Simulation summary

When tetragonal CsKH2I4 (I422, no. 97) is calculated with DFT-LDA, the volume is 34.4 Å³ per atom.
When Sb3AsN4O4 (P1) is calculated with DFT (PBEsol), the volume is 18.7 Å³ per atom.